DFT results

compound	system	theory	remark	reaction energy for dissociation at 0 K [eV]
dissociation of gaseous ScOBr⁺ into ScBr and O⁺	-	ωB97M-V//ωB97X-D3(BJ)	not checked against measurements; a ground state's spin is unsure	11.34
the gas-phase dissociation RhI2⁻ → RhI + I⁻	-	ωB97M-V//ωB97X-D3(BJ)	not checked against measurements	2.55
dissociation of gaseous PHBr⁺ into PH and Br⁺	-	ωB97M-V//ωB97X-D3(BJ)	not checked against measurements	5.61
gas-phase dissociation SnF4(SMe2)⁺ (in loosely held pieces) → SnF4 + Me2S⁺	-	ωB97M-V//ωB97X-D3(BJ)	not checked against measurements	0.27
breakup of free MnBr(CO)⁺ into the CO⁺ fragment ion and its neutral partner MnBr	-	ωB97M-V//ωB97X-D3(BJ)	not checked against measurements; unsure, as CCSD(T) disagrees	7.72
gas-phase dissociation Ti(NH2)2(NMe2)⁺ → Ti(NH2)2 + NMe2⁺	-	ωB97M-V//ωB97X-D3(BJ)	not checked against measurements; unsure, as CCSD(T) disagrees; a ground state's spin is unsure; the ion is taken intact, though it has a lower isomer	6.19
gas-phase dissociation GeH2(py)⁻ → GeH(py) + H⁻	py: pyridine	ωB97M-V//ωB97X-D3(BJ)	not checked against measurements	2.77
gas-phase dissociation BH3(thf)⁻ (in loosely held pieces) → BH2(thf)⁻ (as loosely held pieces) + H	thf: tetrahydrofuran	ωB97M-V//ωB97X-D3(BJ)	not checked against measurements; a ground state's spin is unsure; the ion is at best metastable; a dipole-bound anion wouldn't show in this basis	4.30
the gas-phase dissociation ReOCl3⁺ → ReCl3 + O⁺	-	ωB97M-V//ωB97X-D3(BJ)	not checked against measurements	10.91
gas-phase dissociation MeOH⁺ → OCH3 + H⁺	parent molecule: methanol	ωB97M-V//ωB97X-D3(BJ)	not checked against measurements	7.20
dissociation of gaseous SiFBr⁺ into SiF and Br⁺	-	ωB97M-V//ωB97X-D3(BJ)	not checked against measurements	5.76
removal of one neutral CF3 fragment from the free Si(CF3)F⁻ ion to leave SiF⁻	-	ωB97M-V//ωB97X-D3(BJ)	not checked against measurements	3.67